Calculated properties

Q: What does PBE give for Ti₃W₂Ga₃H (titanium tungsten gallium hydride) in P6₃/mcm, no. 193?
A: The magnetic moment is 0.0 Bohr magnetons per atom.

Task: estimate the r2SCAN with spin-orbit coupling result for IrTe₃ (iridium telluride) in P3̄1m, no. 162.
Answer: signed inversion gap at the r2SCAN level (positive if normal, negative if inverted) 0.70 eV

Task: estimate the r2SCAN+rVV10 result for BaTiN₂ (barium titanium nitride) in P4/nmm, no. 129.
Answer: total (electronic + ionic) dielectric constant 30

Task: estimate the r²SCAN result for intermetallic La₂Lu₃Pd₂Ag₂ in I4mm, no. 107.
Answer: E_f -0.5 eV/atom

Task: estimate the r²SCAN result for intermetallic Mg₂Tl in Pnma, no. 62.
Answer: atomic volume 23 Å³/atom

Task: estimate the PBEsol result for BaAl₂S₄ (barium aluminum sulfide) in I422, no. 97 (temperature: 300).
Answer: maximum directional κ_lat at T = 300 K from the phonon BTE with PBEsol force constants 8.26 W/(m·K), directionally averaged isotopically pure lattice thermal conductivity κ_lat at 300 K from the Boltzmann transport equation with the PBEsol functional 4.13 W/(m·K), relative contribution of four-phonon processes to the scattering of heat-carrying modes at 300 K, from the Boltzmann transport equation with the PBEsol functional 9 % and thermal-conductivity-weighted median phonon mean free path Λ_50 at 300 K (Boltzmann transport, PBEsol) 14.0 nm

Task: estimate the r²SCAN result for intermetallic La₁₂PdGa₃ in Im3̄m, no. 229.
Answer: magnetic moment 0.0 Bohr magnetons per atom

Task: estimate the r²SCAN result for C15 ScAl2 in Fd-3m.
Answer: atomic volume 18 Å³/atom

Task: estimate the PBEsol result for LaPdSb (lanthanum palladium antimonide) in P6₃mc, no. 186.
Answer: mean linear thermal expansion coefficient at 300 K (full QHA, PBEsol) 11.2 ×10⁻⁶ K⁻¹ and magnitude ratio of negative to positive mode contributions to the CTE at 300 K (PBEsol) 18 %

Q: What does r2SCAN+rVV10 give for Al(SCN)Cl2 in Pmc21?
A: The calculated smallest valence-to-conduction band separation at the same k-point is 3.40 eV.

Task: estimate the at 0 K, PBEsol result for AgTcO4 in Pmn21.
Answer: largest clamped electro-optic coefficient 8.87 pm/V, maximum clamped electro-optic figure of merit n³r 94.4 pm/V and maximum clamped EO figure of merit n³r/ε_r (ε_r in the field direction) 13.17 pm/V

Task: estimate the r2SCAN+rVV10 result for intermetallic InBi in P4/nmm, no. 129.
Answer: E_f 0.0 eV/atom

Q: What does r²SCAN give for Zr₂InC MAX phase?
A: The integrated solar absorptance A_sol of an optically flat surface is 48 %, the plasmonic quality factor −ε_1/ε_2 at 633 nm is 0.00, the spectral reflectance at 633 nm is 49 %, the light transmittance τ_v of a layer of thickness 10 nm under daylight illumination is 24 %, the polarised reflectance contrast ΔR at 633 nm is 4 points and the average interband ε_2 from 800 to 2500 nm is 21.4.

Task: estimate the r2SCAN+rVV10 result for MgBeBr₄ (magnesium beryllium bromide) in C2/m, no. 12.
Answer: lowest optical phonon frequency 43 1/cm, max. Gamma-point phonon frequency (incl. LO/TO splitting) 560 1/cm and total hyperbolic bandwidth 177 1/cm

Q: What does HSE06 give for Pb₄Se₃Cl₂ in P3̄m1, no. 164?
A: The calculated smallest valence-to-conduction band separation at the same k-point is 1.33 eV and the calculated band gap with SOC is 0.81 eV.

Q: What does r2SCAN+rVV10 give for Ta₂SiCS₄ in P3̄m1, no. 164?
A: The E_f is -0.9 eV/atom.

Q: What does r2SCAN+D4 give for Sb₃AsO₂S₄ in P2₁, no. 4?
A: The atomic volume is 21 Å³/atom.

Task: estimate the phonons alone in PBEsol, at 300 K result for intermetallic Li₂HgAl in F4̄3m, no. 216.
Answer: 300 K mean free path of conduction electrons 16.7 nm

Q: What does r2SCAN+rVV10 give for KAsF₆ in P1̄, no. 2?
A: The mass density is 2.92 g/cc and the crystal binding energy relative to isolated atoms is 3.82 eV/atom.

Q: What does PBE0 give for ferroelectric LiNbO₃ in R3c, no. 161?
A: The calculated bandgap is 5.9 eV.
When it is measured, the optical gap is 3.8 eV (single crystal, onset of fundamental absorption, approximate).

Task: estimate the r2SCAN, of the electrons alone, at long wavelengths result for Sr₃TeO₆ in R3̄, no. 148.
Answer: refr. index 1.841 and birefringence 0.014

Q: What does phonons alone in r2SCAN, at 300 K give for Ti3TcH4 in P4/mmm?
A: The electron λ_mfp (300 K, r2SCAN) is 16.2 nm.

Task: estimate the r2SCAN+D4 result for Li₂(NH₃)CN₂ in P1, no. 1.
Answer: magnetic moment 0.0 Bohr magnetons per atom

Q: What does r2SCAN, of the electrons alone, at long wavelengths give for PaO(IO₄) in P2₁, no. 4?
A: The refr. index is 2.307 and the birefringence is 0.191.

Q: What does PBEsol give for intermetallic KNaGa₂Al₂ in P4mm, no. 99?
A: The 300 K nanowire resistivity for a square cross section 8 nm on a side is 45.2 μΩ cm.

Q: What does r²SCAN give for PbZnGeSe4 in I222?
A: The mass density is 5.91 g/cc, the signed distance to the hull of all other phases (positive above) is 45 meV/atom and the crystal binding energy relative to isolated atoms is 3.14 eV/atom.

Q: What does r²SCAN give for SrCu2O2 in I41/amd?
A: The mass density is 5.61 g/cc, the signed distance to the hull of all other phases (positive above) is 28 meV/atom and the crystal binding energy relative to isolated atoms is 4.57 eV/atom.
When it is measured, the density is 5.54 g/cm³ (single crystal, X-ray density, X-ray diffraction).

Q: What does r2SCAN+rVV10 give for RbSnF₃ (rubidium tin fluoride) in Pmmn, no. 59?
A: The calculated Kane energy E_P of the lowest direct interband transition is 2.95 eV.

Q: What does r²SCAN give for Cu₃VTe₂S₂ in Cmm2, no. 35?
A: The atomic volume is 22 Å³/atom.

Q: What does r2SCAN+D4 give for Lu₂AgCuSe₄ (lutetium silver copper selenide) in Pmn2₁, no. 31?
A: The mass density is 7.51 g/cc and the signed distance to the hull of all other phases (positive above) is 32 meV/atom.

Task: estimate the r²SCAN result for LiTi₂S₄ (lithium titanium sulfide) in C2/m, no. 12.
Answer: E_f -1.6 eV/atom

Q: What does r²SCAN give for Sr2C2I in C2/c?
A: The RMS Fermi velocity v_F,rms is 3.19 10⁵ m/s and the plasma frequency anisotropy ω_p,mid/ω_p,min is 1.7.